{"formula": "bare NiSi(010), in the setting Pnma, whose b is the shortest axis", "case": "Al atom (in C4H10AlO; bonded to O and C, and to Ni and Si of the surface) of reacted AlMe2(OiPr) (split into C4H10AlO (on Ni and Si) and CH3 (on Si)), coverage 0.44 per nm²", "xc": "PBEsol ΔSCF on r2SCAN+rVV10 geometries", "remark": "not checked against measurements; the thin slab distorts; the surface is metastable, as it has a lower form; other products may be lower", "core-level Al 2p3/2 binding-energy shift (relative to Al bonded to O and 2 C in gaseous AlMe2(OiPr), after adding the adsorbate-free surface's work function) [eV]": -1.77}
{"formula": "B2 ScAg", "xc": "TASK", "remark": "not checked against measurements", "product ρλ of resistivity and mean free path (constant mean free path) [×10⁻¹⁶ Ω m²]": 9.70}
{"formula": "amorphous InGaZnO4 with 6.9 OH per nm²", "case": "surface O atom (bonded to H and Ga, and to Ga of the adsorbate; donating an H bond to O; 0.2 Å below the adsorbate-free surface's top heavy atom) beside intact adsorbed GaEt3, coverage 0.86 per nm²", "xc": "r2SCAN on r2SCAN+rVV10 geometries", "remark": "one small patch, and a learned potential made the glass; the surface is metastable, as it has a lower form", "Bader charge of O (ground state) [e]": -1.33, "Bader charge of O (with the core hole, counting its charge) [e]": -0.83}
{"formula": "Ti at the Σ11 (332) symmetric tilt grain boundary about [1-10] in bcc Mo", "case": "replacing molybdenum 0.7 Å from the grain-boundary plane, one solute atom for every 0.93 nm²", "xc": "r2SCAN", "remark": "this method missed its lab check", "segregation energy from a substitutional site in bulk Mo (negative if bound) [eV]": 0.59}
{"formula": "Cu(111) (clean surface)", "case": "reaction [C6H6N]* + HfCpCl3 → Cl* + [C6H6N]Hf(C5H5)Cl2 (HfCpCl3 = trichloro(cyclopentadienyl)hafnium) at a full inhibitor layer of aniline (bound by aniline → C6H6N* + ½ H2; 5.4 per nm²), less one molecule per cell,, 1.48 nm² surface unit cell", "xc": "optB88-vdW//r2SCAN+rVV10", "remark": "not checked against measurements; a lower path may exist", "transition-state energy (relative to the separated reactants) [eV]": 2.03, "activation barrier (from the adsorbed state) [eV]": 2.75}
{"formula": "H interstitial solute at the Sigma 3 (112) symmetric tilt grain boundary with [1-10] tilt axis in CsCl-type IrAl", "case": "1 solute atom per 0.88 nm²", "xc": "PBEsol", "remark": "not checked against measurements", "Rice-Wang change in the work of separation per solute atom (negative if embrittling) (solute left where the cleavage finds it) [eV]": -1.18}
{"formula": "Sn_W substitutional defect in amorphous W2C", "case": "site-averaged", "xc": "r2SCAN", "remark": "a learned potential made the glass", "Bader charge of Sn [e]": 0.39, "Bader volume of Sn [Å³]": 16.6, "magnetic moment of Sn [μB]": 0.0, "distance from Sn to its nearest atom [Å]": 2.42}
{"formula": "hexagonal GeO2", "case": "vacancy–H complex (V(O)–H(i)), charge 0, spin 1/2, about C1 symmetry, nucleus: H with 1 O at 0.98 Å, part of the defect, 3.39 Å from the atom with the most spin", "xc": "DD-PBE0 on HSE06 geometries", "remark": "this charge is never the stable one", "isotropic ¹H hyperfine coupling a [MHz]": -1.40, "axial ¹H hyperfine coupling b (A∥ = a + 2b) [MHz]": -1.66, "net spin on the atom (in its Voronoi cell) [electrons]": 0.003}
{"formula": "Hf(NEtMe)4 adsorbed on α-cristobalite SiO2(101) with 2.4 OSiMe3 and 2.4 OH per nm²", "case": "adsorbed without dissociation, 0.61/nm²", "xc": "rev-vdW-DF2//r2SCAN+rVV10", "remark": "not checked against measurements; one of several forms of this termination", "adsorption energy (negative if bound) [eV]": -0.61}
{"formula": "the gas-phase reaction Sn(dmap)2 → Sn(dmap) + dmap", "case": "dmap: 1-dimethylamino-2-propoxo", "xc": "ωB97M-V//PBE0-D3(BJ)", "remark": "not checked against measurements", "bond dissociation enthalpy at 298 K [kJ/mol]": 399.4, "Gibbs energy of reaction at 298 K and 1 bar [kJ/mol]": 331, "Gibbs energy of reaction at 500 K and 1 bar [kJ/mol]": 283, "Gibbs energy of reaction at 700 K and 1 bar [kJ/mol]": 235}
{"formula": "gas-phase reaction SiH3(vinyl) → SiH3 + vinyl", "xc": "a collision-limit estimate on r2SCAN-D4//PBE0-D3(BJ)", "remark": "not checked against measurements", "log10 of an upper bound on the high-pressure rate constant in s⁻¹ (200 °C)": -22.1, "log10 of an upper bound on the high-pressure rate constant in s⁻¹ (300 °C)": -15.0, "log10 of an upper bound on the high-pressure rate constant in s⁻¹ (400 °C)": -10.1}
{"formula": "S6 Sn1 Ta3", "sg": "No. 193", "case": "r2SCAN-optimized geometry", "xc": "HSE06 + Boltzmann transport with a constant relaxation time", "remark": "the same calculation in r2SCAN missed its lab check on Hall coefficients for a constant mean free path; so anisotropic that a polycrystal's value can lie far from the mean", "ordinary weak-field Hall coefficient at 295 K (negative if electron-like) (field along a) [×10⁻¹⁰ m³/C]": 6.63, "ordinary weak-field Hall coefficient at 295 K (negative if electron-like) (field along c) [×10⁻¹⁰ m³/C]": 14.3, "ordinary weak-field Hall coefficient at 295 K (negative if electron-like) (averaged over directions) [×10⁻¹⁰ m³/C]": 9.19}